DFT results

Task: estimate the HSE06 on r2SCAN geometries result for a Ga atom (neighbours O at 1.85, 1.88 and 1.92 Å; H at 1.93 Å; nearest metal Ga at 2.59 Å; 1.86 Å from the defect) with the most spin in its sphere at an O vacancy holding one H (charge 0; as H on metal; the missing O was bonded to 3 Ga; nearest metals Ga at 1.7 Å, Ga at 1.9 Å, Ga at 2.2 Å, Ga at 3.0 Å and Zn at 3.4 Å) in InGaZnO4 quenched into the amorphous state at 3 K ps⁻¹ (remark: a learned potential made the glass; this form is never the stable one in HSE06).
Answer: s-projected atomic spin population (PAW sphere) 0.076 electrons, p-orbital spin population in the atom's PAW sphere 0.075 electrons and spin-up minus spin-down d occupation in the atom's PAW sphere 0.014 electrons